DFT results

At the PBE+D3(BJ) level, In8Se5S3 (space group Cm) shows a hole mass (harmonic mean over directions) of 0.182 m_e. At the DFT-PBEsol level, CdMgS2 (space group P3m1) shows a hole mass (harmonic mean over directions) of 0.496 m_e. According to DFT (LDA), Al2Te3 (space group R3) (shear strain of +1.5% between the [1-100] and [0001] directions) has a hole mass (harmonic mean over directions) of 0.424 m_e, an energy relative to the unstrained cell of 0.287 meV/atom and a shear stress of 0.202 GPa. At the GFN1-xTB (tight binding) level, GeSi7 (space group Pmm2) (shear strain of +1.5% between the [100] and [010] directions) (remark: doubtful: the gap is so narrow that the bands may be inverted) shows a hole mass (harmonic mean over directions) of 0.295 m_e. According to DFT-PBE, KLaTi2O6 (space group P4/mmm) (using the KLaHf2O6 cell parameters) (remark: doubtful) has a hole mass (harmonic mean over directions) of 1.614 m_e. At the DFT-PBEsol level, GaAlO3 (space group R3m) (+1.6% biaxial strain in the (11-20) plane, other dimensions held) shows a hole mass (harmonic mean over directions) of 0.759 m_e, an energy relative to the unstrained cell of 6.569 meV/atom and a mean in-plane stress, positive in tension of 7.085 GPa. At the DFT-PBE level, KBiHf2O6 (space group Amm2) shows a hole mass (harmonic mean over directions) of 1.725 m_e. At the RPBE level, ZrSiC2 (space group P63mc) shows a hole mass (harmonic mean over directions) of 0.235 m_e.